DFT results

## CuNi2IrO6 (space group R3)
r2SCAN+U results
magnitude of the Cu spin magnetic moment with spin-orbit coupling: 0.81 μ_B
magnitude of the Ni spin magnetic moment with spin-orbit coupling: 1.54 μ_B
magnitude of the Ir spin magnetic moment with spin-orbit coupling: 0.78 μ_B
magnitude of the O spin magnetic moment with spin-orbit coupling: 0.17 μ_B
total spin magnetization with SOC: 0.21 μB per formula unit

## YbCd(OH)2Br2 (space group P3m1, No. 156)
r2SCAN+rVV10 results
magnitude of the Yb spin magnetic moment with spin-orbit coupling: 0.12 μ_B
total spin magnetization with SOC: 0.12 μB per formula unit

## Na2AlUS5 (space group Cmc21, No. 36)
r2SCAN meta-GGA results
magnitude of the U spin magnetic moment with spin-orbit coupling: 1.04 μ_B

## Ra2MnF6 (space group P-3m1, No. 164)
r2SCAN+U results
magnitude of the Mn spin magnetic moment with spin-orbit coupling: 4.25 μ_B